DFT results

Compound	Space group	Functional	Result
triclinic Ag2Al13	P-1	r2SCAN	small-sphere absorption in water over the 400–700 nm range 4.4 μm²/μm³; small-sphere absorption in water over the 700–1350 nm range 1.2 μm²/μm³
tetragonal SrRh2Ga2	I4/mmm	r2SCAN	imaginary part of the interband dielectric function at 0.5 eV 33; imaginary part of the interband dielectric function at 0.75 eV 41; imaginary part of the interband dielectric function at 1 eV 54; imaginary part of the interband dielectric function at 1.25 eV 34; imaginary part of the interband dielectric function at 1.5 eV 24; imaginary part of the interband dielectric function at 2 eV 17